1. NaLaTa$_{2}$O$_{6}$ (Fm$\bar{3}$m): SCAN density of states N(E) averaged over approximately E$_{F}$ ± 0.2 eV 0.280 states/eV per atom
2. Hf$_{3}$Rh$_{4}$Ni (P4/mmm), in the unit cell of Ti$_{3}$Rh$_{4}$Ni: MS1 (remark: doubtful: the average over energy may be far from the value at the Fermi level itself, and can even change the other way) density of states N(E) averaged over approximately E$_{F}$ ± 0.2 eV 0.409 states/eV per atom
3. Hf$_{2}$SC MAX phase (P6$_{3}$/mmc): r²SCAN density of states N(E) averaged over approximately E$_{F}$ ± 0.2 eV 0.163 states/eV per atom
4. Hf$_{4}$N$_{2}$AsS (P$\bar{6}$m2), in the unit cell of Hf$_{4}$C$_{2}$AsS: MS-PBEl density of states N(E) averaged over approximately E$_{F}$ ± 0.2 eV 0.372 states/eV per atom